Simulation summary

We ran r²SCAN+rVV10 on the band of the symmetric C-H stretch of CH2 bonded to C and Ru (2 modes per cell) at the reacting site after the step O-H* + Ru(EtCp)(dmpd) → O-Ru(dmpd)* + EtCpH (dmpd = 2,4-dimethylpentadienyl) on SiO2(101) (α-cristobalite, 4.9 single silanols/nm²) (1.6 nm² cell) (remark: such values missed their lab check in r2SCAN+rVV10; the product may have lower forms) and found that its lowest harmonic frequency in the band is 3057 cm⁻¹ and its harmonic vibrational frequency of the band's highest mode is 3077 cm⁻¹. We ran r²SCAN+rVV10 on the band of the scissor of NH2 bonded to Hf and Si (3 modes per cell) at the reacting site after the step N-H* + HfBr4 → N-HfBr3* + HBr on β-Si3N4(0001) covered with NH2 (6.0 nm⁻²) and NH (6.0 nm⁻²) (1.5 nm² cell) (remark: such values missed their lab check in r2SCAN+rVV10; the product may have lower forms) and found that its lowest harmonic frequency in the band is 1539 cm⁻¹, its harmonic vibrational frequency of the band's highest mode is 1563 cm⁻¹, its band position in the harmonic approximation with the electric vector perpendicular to the surface is 1557 cm⁻¹ and its band position (harmonic, electric vector parallel to the surface) is 1549 cm⁻¹. We ran r²SCAN+rVV10 on the band of the symmetric C-H stretch of CH3 bonded to Si (3 modes per cell) at the reacting site after the step O-H* + SiMe3(NMe2) → O-SiMe3* + HNMe2 on amorphous InGaZnO4 with 6.9 OH per nm² (1.2 nm² cell) (remark: such values missed their lab check in r2SCAN+rVV10; one small patch, and a learned potential made the glass; the product may have lower forms) and found that its lowest harmonic frequency in the band is 2985 cm⁻¹, its harmonic vibrational frequency of the band's highest mode is 3009 cm⁻¹, its band position in the harmonic approximation with the electric vector perpendicular to the surface is 3005 cm⁻¹ and its band position (harmonic, electric vector parallel to the surface) is 2989 cm⁻¹.